Computed values

When the (1 1 0) facet of Ba2 O6 Os1 Y1 (space group Fm-3m) (film thickness 11.8 Å) is calculated with DFT (r2SCAN) (remark: not the ground state), the mean nearest-neighbor separation is 2.139 Å, the height difference between the highest and lowest nuclei in the film is 11.27 Å and the separation of the closest pair of atoms is 1.848 Å.

When the (0 1 0) facet of Mo3 V1 (space group Immm) (film thickness 6.5 Å) is calculated with N12, the theoretical band gap is 0.00 eV.

When the (1 1 0) facet of In1 Pu1 (space group P4/mmm) (film thickness 11.0 Å) is calculated with DFT-PBEsol, the magnetization M is 2.83 Bohr magnetons per atom.

When a neutral V_Si center (site 3 of 5) in Si3 Sn1 (space group P-4m2) (24-atom simulation cell, Sn-rich chemical potentials) is calculated with BLYP (remark: doubtful: it includes the strain energy of another functional's geometry), the formation energy is 1.80 eV.

We ran DFT-PBEsol on Al5 Mn1 (space group P6322) and found that its B0 is 121 GPa.

When As8 Cd3 Si4 Zn1 (space group C2) is calculated with PET-OMat-S (machine-learned potential), the B0 is 60 GPa.

When the (10-10) facet of Co1 Ga3 Zr2 (space group P63/mmc) (film thickness 9.0 Å) is calculated with EV93, the work function φ is 3.23 eV.

We ran DFT-PBEsol on the (10-10) facet of Ga3 Hf3 Ni1 Rh2 (space group P-62m) (film thickness 6.1 Å) and found that its surface energy σ is 2.29 J/m².